Simulation summary

Calculations on crystalline Ti3Ru on amorphous HfO2 with 4.5 O/nm² between them with r²SCAN (remark: a learned potential made the glass; this method failed its lab check) yield an effective work function of 3.726 eV.

Calculations on amorphous ZrO2 with a crystalline HfC metal gate, interfacial oxygen 2 nm⁻² with r²SCAN (remark: a learned potential made the glass; this method failed its lab check) yield an effective work function of 5.118 eV.

With r²SCAN, we obtain for BiSb on amorphous HfO2 (remark: a learned potential made the glass; this method failed a lab check: effective work function on HfO₂) an effective work function of 4.486 eV.

Calculations on amorphous Al2O3 with a crystalline TiVN2 metal gate, interfacial oxygen 7 nm⁻² with r²SCAN (remark: a learned potential made the glass; this method failed its lab check) yield an effective work function of 5.767 eV.

With r²SCAN, we obtain for crystalline TiN on amorphous ZrO2 (remark: a learned potential made the glass; this method failed its lab check) an effective work function of 3.475 eV.

With r²SCAN, we obtain for crystalline Ni3Mo on amorphous HfO2 with 2 O/nm² between them (remark: a learned potential made the glass; this method failed its lab check) an effective work function of 4.577 eV.

With r²SCAN, we obtain for amorphous HfO2 with a largely disordered CaZr metal gate (remark: a learned potential made the glass; this method failed its lab check) an effective work function of 3.296 eV.

With r²SCAN, we obtain for amorphous Al2O3 with a crystalline W3ZrN4 metal gate, interfacial oxygen 4.5 nm⁻² (remark: a learned potential made the glass; this method failed its lab check) an effective work function of 5.018 eV.

Calculations on amorphous ZrO2 with a V metal gate with r²SCAN (remark: a learned potential made the glass; this method failed a lab check: effective work function on HfO₂) yield an effective work function of 3.877 eV.

With r²SCAN, we obtain for Al3Ni on amorphous HfSiO4 (remark: a learned potential made the glass; this method failed a lab check: effective work function on HfO₂) an effective work function of 4.033 eV.

With r²SCAN, we obtain for amorphous ZrO2 with a crystalline Nb3HfC4 metal gate, interfacial oxygen 4.5 nm⁻² (remark: a learned potential made the glass; this method failed its lab check) an effective work function of 3.852 eV.

With r²SCAN, we obtain for amorphous Al2O3 with a crystalline Hf3AlC4 metal gate, interfacial oxygen 4.5 nm⁻² (remark: a learned potential made the glass; this method failed its lab check) an effective work function of 3.501 eV.

With r²SCAN, we obtain for amorphous HfO2 with a crystalline Ti3Au metal gate (remark: a learned potential made the glass; this method failed its lab check) an effective work function of 3.612 eV.

Calculations on amorphous HfO2 with a crystalline Mo3TaN4 metal gate, interfacial oxygen 2 nm⁻² with r²SCAN (remark: a learned potential made the glass; this method failed its lab check) yield an effective work function of 4.224 eV.

Calculations on amorphous Al2O3 with a Pb3W metal gate with r²SCAN (remark: a learned potential made the glass; this method failed a lab check: effective work function on HfO₂) yield an effective work function of 4.105 eV.

With r²SCAN, we obtain for amorphous HfSiO4 with an In3Rh metal gate (remark: a learned potential made the glass; this method failed a lab check: effective work function on HfO₂) an effective work function of 4.271 eV.